First-principles data

The (11-20) surface plane of TiCrC (R3m, No. 160) (8.9 Å thick) was studied in r2SCAN, where its work function equals 3.26 eV.

Within optPBE-vdW, Ni substituting for Co (next to 4 Si) in Y2Co4Si3P (P4mm) (1 in 16) (remark: doubtful) is found to have a net spin moment of the cell of 2.032 μB.

A film, in (10-10) orientation, of WRu$_{5}$ (film thickness ca. 8 Å, Miller–Bravais indices {11-20} in the hexagonal parent, Ir substitution at the outermost Ru positions) was studied in PBEsol, where its density of states within about 0.2 eV of the Fermi level equals 1.090 states/eV per atom.

Hg$_{2}$Zn$_{2}$S$_{3}$Se (Cm, No. 8) was studied in r2SCAN, where its hole mass (harmonic mean over directions) equals 0.251 m_e, its shear modulus (Hill average) equals 21.62 GPa, its Young's modulus (Hill average) equals 58.30 GPa, its Poisson's ratio (Hill average) equals 0.349, its longitudinal speed of sound in a polycrystal equals 3.853 km/s and its transverse speed of sound in a polycrystal equals 1.858 km/s.

Within EAM (force field), Zr$_{4}$Ag$_{3}$ (I4/mmm, No. 139) (remark: without LO-TO splitting) is found to have a highest zone-center phonon of 194 cm-1.

The (100) surface of Sr4PbSe5 (I4/m) (14.7 Å film) was studied in BEEF-vdW, where its calculated smallest direct gap equals 2.021 eV.

Within PBEsol, the (010) surface of VWMo2Si8 (Cmm2) (7.8 Å film) is found to have a density of states within about 0.2 eV of the Fermi level of 0.597 states/eV per atom.

The (110) surface plane of LuZn$_{2}$ (Imma, No. 74) (5.5 Å thick) was studied in HSE06, where its density of states within about 0.2 eV of the Fermi level equals 0.585 states/eV per atom.

Within r2SCAN, BaAu$_{3}$Si (I4mm, No. 107) is found to have a calculated band gap of 0.00 eV.

Within vdW-DF2, a substitutional Sn impurity at the vanadium site in tetragonal ZnV$_{2}$O$_{4}$ (1 in every 8 substituted) is found to have a density of states within about 0.4 eV of the Fermi level of 0.486 states/eV per atom, a spin polarisation near the Fermi level of 12.45 %, a net spin moment of the cell of 2.677 μB and a largest spin moment on one atom of 1.832 μB.

BaPt$_{2}$Al$_{2}$ (P4/nmm, No. 129) was studied in rev-vdW-DF2, where its density of states within about 0.2 eV of the Fermi level equals 0.561 states/eV per atom.

Within HSE06, a substitutional Li impurity at the Ag site in L12 Ag$_{3}$In (1 in every 24 substituted) (remark: doubtful) is found to have a density of states within about 0.4 eV of the Fermi level of 0.281 states/eV per atom.